compound & symmetry & functional & result \\
\hline
lead uranium sulfide PbU₂S₅ & P2₁/c & DFT (r2SCAN) & effective mass of holes at 2° to the a-axis 1.6 m_0; hole effective mass at 2° from the normal to the ab plane 46 m_0 \\
intermetallic Ba₂Au₃Bi & Fmmm & DFT (r2SCAN) & volume-normalized absorption cross section of a small nanosphere in water (400–700 nm) 20 μm²/μm³; volume-normalized absorption cross section of a small nanosphere in water (700–1350 nm) 5.2 μm²/μm³ \\